Calculated properties

ZrSe (P4/nmm) | r2SCAN | electronic DOS in a window of about ±0.2 eV centered on the Fermi energy 0.669 states/eV per atom
ScZr4Sn (Cmmm) | PBEsol | electronic DOS in a window of about ±0.2 eV centered on the Fermi energy 1.141 states/eV per atom | GH 37.51 GPa | modulus of elasticity (Hill average) 98.98 GPa | ν (Hill average) 0.319 | aggregate compressional wave velocity VP 4.605 km/s | polycrystalline transverse sound velocity 2.372 km/s
Sc2CuAl3 (Cm), on the lattice of Y2CuAl3 | HSE12s | electronic DOS in a window of about ±0.2 eV centered on the Fermi energy 0.577 states/eV per atom
Lu2AsBi (R-3m), +2.4% biaxial strain in the (0001) plane, other dimensions held | HISS | electronic DOS in a window of about ±0.2 eV centered on the Fermi energy 0.080 states/eV per atom | E(ε) − E(0) 14.64 meV per atom | average in-plane stress (σxx + σyy)/2 (tensile > 0) 3.623 GPa
ScZrIn (I4mm) | r2SCAN+SOC | electronic DOS in a window of about ±0.2 eV centered on the Fermi energy 0.657 states/eV per atom | average Fermi velocity 3.531 10⁵ m/s
ZrTiCo2Cu2In2 (P-4m2), +1.6% biaxial strain in the (110) plane | PBEsol | electronic DOS in a window of about ±0.2 eV centered on the Fermi energy 0.925 states/eV per atom | E(ε) − E(0) 4.012 meV per atom | average in-plane stress (σxx + σyy)/2 (tensile > 0) 2.694 GPa
Zn4Si (I-42m), on the lattice of Au4Si | r2SCAN | electronic DOS in a window of about ±0.2 eV centered on the Fermi energy 0.330 states/eV per atom | intraband plasma frequency ωp (isotropic average) 7.581 eV | intraband plasma frequency ωp (E ∥ ab) 7.098 eV | c-axis Drude plasma frequency 8.466 eV | mean ρ0 × λ over crystal directions 9.756 10⁻¹⁶ Ω m² | basal-plane resistivity scaling figure of merit (ρ0λ) 11.14 10⁻¹⁶ Ω m²
YAgCuSi2 (I-4m2) | HSE06 | electronic DOS in a window of about ±0.2 eV centered on the Fermi energy 0.167 states/eV per atom | GH 69.44 GPa | modulus of elasticity (Hill average) 171.9 GPa | elastic modulus C11 184.3 GPa | elastic modulus C12 63.90 GPa | elastic modulus C13 71.65 GPa
MgB (R-3m) | PBEsol | electronic DOS in a window of about ±0.2 eV centered on the Fermi energy 0.231 states/eV per atom | average Fermi velocity 7.049 10⁵ m/s | intraband plasma frequency ωp (isotropic average) 5.728 eV | intraband plasma frequency ωp (E ∥ ab) 6.179 eV | c-axis Drude plasma frequency 4.699 eV | mean ρ0 × λ over crystal directions 13.09 10⁻¹⁶ Ω m²
Ru2NiGa (P4/mmm) | OFR2 | electronic DOS in a window of about ±0.2 eV centered on the Fermi energy 0.910 states/eV per atom | average Fermi velocity 3.712 10⁵ m/s
CaLu2Au3 (P4/mmm) | HISS | electronic DOS in a window of about ±0.2 eV centered on the Fermi energy 0.465 states/eV per atom
SrPtCuZn (R3m), +2.4% uniaxial strain along [1-100], other dimensions held | r2SCAN | electronic DOS in a window of about ±0.2 eV centered on the Fermi energy 0.366 states/eV per atom | average Fermi velocity 6.606 10⁵ m/s | E(ε) − E(0) 5.263 meV per atom | stress along the uniaxial loading direction (positive for tension) 3.160 GPa